Computed values

Hg2Cd2SeTeS2 [Cm] was studied in SevenNet-0+D3(BJ) (machine-learned potential), where its enthalpy of mixing ΔH_mix from the P3m1 end members Cd2Hg2SeTe3 and Cd2Hg2SeS3 equals -0.013 meV/atom.
Hg2Cd2SeTe2S [Cm] was studied in PBEsol, where its enthalpy of mixing ΔH_mix from the P3m1 end members Cd2Hg2SeTe3 and Cd2Hg2SeS3 equals 6.534 meV/atom.